Simulation summary

Formula	Symmetry	Method	Result
Ru2PaGd	P4/mmm	r2SCAN meta-GGA	gadolinium 5d density of states at the Fermi energy per eV per gadolinium atom 0.49; gadolinium 4f density of states at the Fermi energy per eV per gadolinium atom 0.035; protactinium 6d density of states at the Fermi energy per eV per protactinium atom 0.30; protactinium 5f density of states at the Fermi energy per eV per protactinium atom 0.71; ruthenium 4d density of states at the Fermi energy per eV per ruthenium atom 0.54
Zn2Au2Ba	P4/nmm	r2SCAN meta-GGA	cell volume per atom 22.7 Å³/atom
Zn2Pt4Zr3	C2/m	r2SCAN meta-GGA	volume-normalised absorption cross-section of a small spherical particle in water over 400–700 nm 16 μm²/μm³; volume-normalised absorption cross-section of a small spherical particle in water over 700–1350 nm 5.1 μm²/μm³
PdAgF4	P21/c	r2SCAN meta-GGA	conduction-band effective mass 2.30 m0
MnY2O2Se2	P-4m2	r2SCAN meta-GGA	V_zz at the Y nucleus 7.23 ×10²¹ V/m²; asymmetry parameter of the electric field gradient at Y 0.14; V_zz at the Mn nucleus -1.62 ×10²¹ V/m²; asymmetry parameter of the electric field gradient at Mn 0.00; Mn NQCC (absolute value) 12.9 MHz; Mn NQR frequency ν_NQR (highest line) 3.87 MHz
Ce2TlLiBr8	P2/m	HSE06 hybrid DFT	largest absolute integrated magnetization in any Ce atomic sphere 0.99 Bohr magnetons
MgPd4Cu	C2/m	r2SCAN meta-GGA	Cu NQCC (absolute value) 5.28 MHz; Cu NQR frequency ν_NQR (highest line) 2.68 MHz
Au4ZnIn2Sn3	P3m1	r2SCAN meta-GGA	Au 5d orbital occupancy per atom 9.6; Au 5d-band center vs. E_F (occupied states) -5.30 eV; Zn 3d orbital occupancy per atom 10; Zn 3d-band center vs. E_F (occupied states) -7.47 eV; In 5s orbital occupancy per atom 1.4; In 5s-band center vs. E_F (occupied states) -5.66 eV
BaAuSn2As	Cmcm	r2SCAN+rVV10	Ba 5p orbital occupancy per atom 6.0; Ba 5p-band center vs. E_F (occupied states) -13.52 eV; Au 5d orbital occupancy per atom 9.6; Au 5d-band center vs. E_F (occupied states) -5.10 eV; Sn 5s orbital occupancy per atom 1.6; Sn 5s-band center vs. E_F (occupied states) -7.25 eV
SnPuRbCl6	P312	r2SCAN+rVV10	computed bandgap energy 1.15 eV
AlGa4Mg	P-6m2	r2SCAN meta-GGA	imaginary dielectric function ε_2 (interband only) at 3 eV 15; imaginary dielectric function ε_2 (interband only) at 5 eV 2.6
Pt2Ca8Sb	C2/m	r2SCAN meta-GGA	compression modulus 34 GPa